Simulation summary

[rev-vdW-DF2] GeF4 in I-43m, cubic: Poisson's ratio (Voigt–Reuss–Hill average) = 0.323